Simulation summary

Q: What does SevenNet-0 (machine-learned potential) give for Sc2GeS4 in No. 227?
A: The V/N is 22.7 A^3/atom.

Task: estimate the PBEsol result for HfV2Ta6C6 in Immm.
Answer: theoretical bandgap 0.00 eV

Q: What does HISS give for manganese molybdate in No. 15 (remark: not the ground state)?
A: The theoretical bandgap is 2.66 eV.

Task: estimate the SevenNet-0+D3(BJ) (machine-learned potential) result for Ga4Al3As7 in No. 1.
Answer: polycrystalline shear modulus in the Voigt-Reuss-Hill approximation 29.81 GPa, Young's modulus (Voigt–Reuss–Hill average) 78.09 GPa, E_rel (reference: C2 ordering, 62% unlike pairs) 0.932 meV atom⁻¹, Poisson's ratio (Hill) 0.310, empirical Vickers hardness estimate 4.501 GPa and longitudinal sound velocity vl (polycrystalline) 4.854 km s⁻¹